First-principles data

Formula, Symmetry, Case, Theory, Remark, Result
Br2FY, -, "neutral vacant Br site in a sheet, 36-atom cell", r²SCAN+rVV10, doubtful, electron affinity 3.49 eV
Al3Cu2Hf3Rh, P31m, "Fe incorporated on the Rh sublattice, 1 in 6", DFT (r2SCAN), -, lattice constant a 6.464 Å; lattice constant c 4.047 Å; mean distance from the doped site to its 9 nearest neighbours 2.566 Å; change in volume per atom -0.491 %
Hf2N4NbZr, I-4m2, "neutral vacant N site (next to 3 Hf, 1 Nb and 2 Zr), 32-atom cell, from the pure elements", DFT (r2SCAN), doubtful, defect formation energy 3.05 eV
C2Co6GaMg, Fm-3m, "neutral vacant Mg site, 40-atom cell, from the pure elements", hybrid DFT (HSE06), doubtful: it includes the strain energy of another functional's geometry, defect formation energy 2.18 eV